{"formula": "K2MgPuCl6", "sg": "P21/c", "xc": "r2SCAN+U", "mean Bader charge (K) [e]": 0.87, "mean Bader charge (Mg) [e]": 1.75, "mean Bader charge (Pu) [e]": 1.57, "mean Bader charge (Cl) [e]": -0.84}